Simulation summary

cubic Al2Pt (space group Fm-3m), bound Cl–vacancy pair, with the vacancy on the Al site, by r2SCAN meta-GGA (remark: not checked against measurements; the lowest interstitial has a host atom off its site, which may take a high barrier to reach; in the undisturbed crystal it would dissolve less, bind to vacancies much more strongly and perhaps move faster) => log10 of the vacancies per host atom needed to trap half of the Cl (100 °C) -8.1, log10 of the vacancies per host atom needed to trap half of the Cl (400 °C) -4.3, log10 of the vacancies per host atom needed to trap half of the Cl (800 °C) -2.6
Mo3Si (space group Pm-3n), Cl trapped at a vacancy of Si by PBEsol on rescaled r2SCAN geometries (remark: not checked against measurements) => log10 of the vacancies per host atom needed to trap half of the Cl (100 °C) -86.3, log10 of the vacancies per host atom needed to trap half of the Cl (400 °C) -48.5, log10 of the vacancies per host atom needed to trap half of the Cl (800 °C) -31.0
Nb (space group Im-3m), Cl trapped at a vacancy by PBEsol on rescaled r2SCAN geometries (remark: not checked against measurements) => log10 of the vacancies per host atom needed to trap half of the Cl (100 °C) -39.6, log10 of the vacancies per host atom needed to trap half of the Cl (400 °C) -22.4, log10 of the vacancies per host atom needed to trap half of the Cl (800 °C) -14.5
hexagonal B2Hf (space group P6/mmm), bound Cl–vacancy pair, with the vacancy on the B site, by r2SCAN+rVV10 on rescaled r2SCAN geometries (remark: not checked against measurements) => log10 of the vacancies per host atom needed to trap half of the Cl (100 °C) -84.8, log10 of the vacancies per host atom needed to trap half of the Cl (400 °C) -47.3, log10 of the vacancies per host atom needed to trap half of the Cl (800 °C) -29.9